We ran DFT (r2SCAN) on Sc₃Ni₄As₄ [Pm, No. 6] and found that its cell volume per atom is 16.0 Å3/atom. We ran DFT (r2SCAN) on ZrPdZn₂ [Cmcm, No. 63] and found that its cell volume per atom is 16.4 Å3/atom. When KLi₂VO₄ [I-42m, No. 121] is calculated with DFT (r2SCAN), the average atomic basin volume of potassium from Bader analysis is 16.8 Å3, the average atomic basin volume of lithium from Bader analysis is 3.5 Å3, the average atomic basin volume of vanadium from Bader analysis is 7.4 Å3 and the average atomic basin volume of oxygen from Bader analysis is 17.1 Å3. We ran r²SCAN+U on CuCd₂NpO₆ [C2/m, No. 12] and found that its cell volume per atom is 13.1 Å3/atom.